Simulation summary

Crystal & Symmetry & System & Method & Remark & Result \\
\hline
the reaction Ir(CH2CHCH)(CO)3* → Ir(CO)3* + CH2CHCH* on Ir(100) & - & - & rev-vdW-DF2 & this method missed its lab check & forward activation barrier from the adsorbed reactant 0.14 eV \\
cubic intermetallic AuAl$_{2}$ & Fm$\bar{3}$m & vacancy-mediated migration of tungsten, substitutional on the Al site, paired with V_Al & r²SCAN & not checked against measurements & impurity–vacancy binding energy (positive if attractive) 0.88 eV \\
atomic I adsorbed on Si-terminated C54-TiSi2(111) precovered with 3.7 N(CH3)2 per nm² & - & 1.36 nm² cell & rev-vdW-DF2 & this method missed its lab check on clean surfaces & binding energy to the surface (negative if bound) -2.32 eV; ΔΔE_ads vs. clean surface (positive = weaker binding) 0.14 eV \\
the aqueous cleavage of the Si-Ge bond of Si(GeH3)(SiH3)(OH)-GeH3 (a cluster model of SiGe) by HF & - & 3 further explicit waters, etchant at 1 mol/L, associative path & PBE0-D3(BJ)/SMD//B3LYP-D4 & this method missed its lab check; ωB97M-V's barriers for Ge and SiGe are far above those from measured etch rates & Gibbs free energy barrier at 25 °C (largest rise from the reactants or any preceding minimum) 77.7 kJ mol⁻¹; log10 k (Eyring, per bond, k in s⁻¹, 25 °C, 1 M etchant) -0.8 \\
monoclinic indium gallium zinc oxide (InGaZnO$_{4}$) & P2/m & tin at the indium position paired with nitrogen at the oxygen position (Sn$_\text{In}$–N$_\text{O}$), In and O sites in an ordered cation arrangement, the In site with 6 O neighbours (mean distance 2.19 Å), the O site with 3 In + 1 Zn (mean distance 2.12 Å), net moment of 2 μB in charge state +2 and 1 μB in charge state +1, taking the metastable configuration of charge state +1 & HISS & one charge is never the lowest (negative U); the pair isn't bound at some charges; this method missed its lab check & E(2+/+) - E$_{VBM}$ 0.95 eV; E$_{CBM}$ - E(2+/+) 3.09 eV \\
zinc-blende ZnSe & F-43m & interstitial H, net spin 0 μB at charge +1 and 1 μB at charge 0 & HISS & a lower electronic state was found; one charge is never the lowest (negative U); from an extrapolated curve; such values missed their lab check & structural relaxation energy of the q = 0 state from the atomic positions of the q = +1 state 1.17 eV \\
4H-CSi & - & interstitial hydrogen paired with germanium at the silicon position (H$_\text{i}$–Ge$_\text{Si}$), Si site with quasi-cubic stacking, spin magnetic moments of 0 μB in the +1 charge state and 1 μB in the 0 charge state, with the +1 state in a metastable atomic configuration & HSE & one charge is never the lowest (negative U); one vibration describes it poorly; from an extrapolated curve; such barriers missed their lab check, and real ones can be far lower & classical activation energy for electron capture at charge +1, from the CC diagram 0.18 eV; Marcus barrier height for electron trapping at the defect with charge +1 0.19 eV; Marcus barrier for hole capture in charge state 0 0.01 eV \\
gaseous [InCl3]2 & - & name: indium trichloride dimer & G0W0@ωB97X-D3(BJ)//ωB97X-D3(BJ) & not checked against measurements & IE of occupied level 14, numbered from the top with degenerate levels merged 26.9 eV; IE of occupied level 15, numbered from the top with degenerate levels merged 26.9 eV; IE of occupied level 16, numbered from the top with degenerate levels merged 27.2 eV \\
amorphous indium gallium zinc oxide with an atomic ratio of In:Ga:Zn = 1:3:6 & - & O atom (bonded to 2 Ga and 1 Zn at 1.85 to 1.93 Å), sample 5, generated by quenching, no defect introduced & r2SCAN with semicore states & such values missed their lab check; a learned potential made the glass & C_Q(¹⁷O) 4.40 MHz \\
amorphous indium gallium zinc oxide with an atomic ratio of In:Ga:Zn = 5:1:6 & - & O atom (bonded to 2 In and 1 Zn; 3.76 Å from the defect) at interstitial H (charge +1; as a hydroxyl; nearest metals Zn at 2.5 Å, Zn at 2.5 Å, Zn at 2.5 Å, Zn at 2.6 Å and Zn at 2.8 Å) & LAK on r2SCAN geometries & such values missed their lab check; a learned potential made the glass; includes a lasting rearrangement of the glass & C_Q(¹⁷O) 4.10 MHz \\
heavily doped BP (F-43m) with 1.56% substitution of P by Si ([Si] = 6.7×10²⁰ cm⁻³) & - & periodic charge-neutral doping, pristine r2SCAN lattice constants, SOC not included & LAK on r2SCAN geometries & not checked against measurements & valence band maximum relative to the Fermi level in the undoped crystal with the same hole density and a uniform neutralising background 0.231 eV \\
zinc-blende GaP & F-43m & S on P's site next to a vacancy of Ga, in its lowest form at each charge & HSE & not checked against measurements & P$_{min}$ (q = -1, E$_{F}$ at VBM), lowest principal value of the elastic dipole tensor P$_{ij}$ (P > 0 for expansion) -9.2 eV; elastic dipole tensor, middle principal component, q = -1, E$_{F}$ at VBM, positive if the defect expands the lattice -3.8 eV; P$_{1}$ in the -1 charge state for E$_{F}$ = E$_{v}$ (elastic dipole principal values ordered P$_{1}$ ≥ P$_{2}$ ≥ P$_{3}$, positive for dilatation of the crystal) -2.3 eV \\
reaction NiCp2* + H* → Ni(Cp)* + CpH* on Ni(111) & - & - & harmonic transition-state theory on optB88-vdW//rev-vdW-DF2 & the same calculation in rev-vdW-DF2 missed its lab check on barriers; the path may rise further; only an estimate, as no saddle converged & log10 k$_{fwd}$ (s⁻¹ per site, unit coverages) at 200 °C 5.0; log10 k$_{fwd}$ (s⁻¹ per site, unit coverages) at 300 °C 6.2; log10 k$_{fwd}$ (s⁻¹ per site, unit coverages) at 400 °C 7.0; lg(k$_{rev}$/s⁻¹) at 300 °C, site-normalised, unit coverages -3.3 \\
zinc-blende CdTe & - & molybdenum at the cadmium position (Mo$_\text{Cd}$), μ$_{tot}$(q = +2) = 2 μB, μ$_{tot}$(q = +1) = 3 μB & DD-r2SCAN & such values missed their lab check & structural relaxation energy of the q = +2 state from the atomic positions of the q = +1 state 0.36 eV; Huang–Rhys factor in charge state +2, starting from the geometry of charge state +1 42; accepting-mode phonon energy ħΩ for charge state +2, along the +2/+1 configuration coordinate 8 meV; structural relaxation energy of the q = +1 state from the atomic positions of the q = +2 state 0.36 eV; Huang–Rhys factor in charge state +1, starting from the geometry of charge state +2 39; accepting-mode phonon energy ħΩ for charge state +1, along the +2/+1 configuration coordinate 9 meV \\
hexagonal Co & P6$_{3}$/mmc & one-dimensional strain normal to (11$\bar{2}$0), laterally clamped & GGA-PBEsol & past the first instability in PBEsol & E$_{strain}$ at tensile strain ε = 48% 870.5 meV/atom; E$_{strain}$ at tensile strain ε = 49.5% 904.3 meV/atom; E$_{strain}$ at tensile strain ε = 50.2% 921.3 meV/atom; E$_{strain}$ at tensile strain ε = 51% 938.4 meV/atom; E$_{strain}$ at tensile strain ε = 54% 1006.0 meV/atom; E$_{strain}$ at tensile strain ε = 57% 1073.3 meV/atom \\
amorphous indium gallium zinc oxide with an atomic ratio of In:Ga:Zn = 1:4:1 & - & nearest metal to an H on metal at an O vacancy holding one H (charge -1; with two electrons trapped on metals) & HSE06 on r2SCAN geometries & such values missed their lab check; a learned potential made the glass; some sites may ionize in a larger cell; some sites include a lasting rearrangement of the glass; most sites are probably less stable than at charge +1 & magnitude of the ⁷¹Ga quadrupole coupling constant C_Q, averaged over 19 sites where the metal is Ga 23.5 MHz; lowest absolute value of e²qQ/h (C_Q) for ⁷¹Ga among 19 such sites occupied by gallium 8.9 MHz; largest magnitude of the ⁷¹Ga quadrupole coupling constant C_Q over 19 sites where the metal is Ga 39.6 MHz; 1σ scatter in the magnitude of C_Q(⁷¹Ga) over 19 sites occupied by Ga 8.7 MHz; mean absolute ⁷¹Ga quadrupolar coupling constant C_Q for the 13 GaO_3H_1 sites 23.5 MHz; mean absolute ⁷¹Ga quadrupolar coupling constant C_Q for the 6 GaO_4H_1 sites 23.5 MHz \\